Calculated properties

| Compound | Space group | Method | Result |
|---|---|---|---|
| Ga6InAs5Sb2 | Imm2, orthorhombic | PET-MAD-S 1.6 (machine-learned potential) | bulk modulus 57 GPa |
| ZnAg2GeSe4 | Pmn21, orthorhombic | HSE06 | enthalpy of formation -0.43 eV per atom |